DFT results

At the r²SCAN level, InGaAl2P4 (P-4m2) shows an elastic constant C33 of 124.3 GPa, an elastic constant C44 of 60.87 GPa, a Poisson's ratio (Hill average) of 0.261, a Vickers hardness (empirical estimate) of 7.211 GPa, a longitudinal speed of sound in a polycrystal of 6.517 km/s and a transverse speed of sound in a polycrystal of 3.705 km/s. At the PBE level, TiN (P6_3/mmc, #194) shows an elastic constant C33 of 628.2 GPa, an elastic constant C44 of 82.73 GPa, a Poisson's ratio (Hill average) of 0.277, a longitudinal speed of sound in a polycrystal of 9.388 km/s, a transverse speed of sound in a polycrystal of 5.214 km/s and an elastic Debye temperature of 812.0 K. As measured, TiN (Fm-3m) has a longitudinal speed of sound of 9.4 km/s (Brillouin scattering), a transverse speed of sound of 5.72 km/s (Brillouin scattering) and a Debye temperature of 650 K. As measured, TiN (cubic, Fm-3m) has a Poisson's ratio of 0.19. At the PBEsol level, ordered Al0.5In0.5N (P4/mmm, #123) shows an elastic constant C33 of 338.7 GPa and an elastic constant C44 of 174.8 GPa. According to PBE, LiWO3 (R-3c, #167) has an elastic constant C33 of 244.8 GPa and an elastic constant C44 of 110.8 GPa. At the WC level, wurtzite AlSb shows an elastic constant C33 of 112.2 GPa, an elastic constant C44 of 23.17 GPa, a Poisson's ratio (Hill average) of 0.276, a Vickers hardness (empirical estimate) of 4.343 GPa, a longitudinal speed of sound in a polycrystal of 4.716 km/s and a transverse speed of sound in a polycrystal of 2.622 km/s. As measured, AlSb (F-43m) has a Poisson's ratio of 0.26 (polycrystal, 298 K), a longitudinal speed of sound of 4.91 km/s and a transverse speed of sound of 2.84 km/s. As measured, AlSb (sphalerite, F-43m) has a microindentation hardness of 400 kgf/mm², or 3.92 GPa (50 g load). At the PBE level, Ga2O3 (R-3c, #167) (on the lattice of Al2O3) shows an elastic constant C33 of 470.8 GPa and an elastic constant C44 of 117.1 GPa. According to LDA, BaCa2Bi2 (P-3m1, #164) has an elastic constant C33 of 40.23 GPa and an elastic constant C44 of 24.56 GPa. According to PBE, trigonal Se (P3121) has an elastic constant C33 of 70.63 GPa, an elastic constant C44 of 11.77 GPa and a Poisson's ratio (Hill average) of 0.224. Experiment gives it a C33 of 76.1 GPa (trigonal, single crystal, 298 K), a C44 of 14.9 GPa (hexagonal, single crystal, 300 K) and a Poisson's ratio of 0.27 (trigonal, isotropic value calculated from elastic data).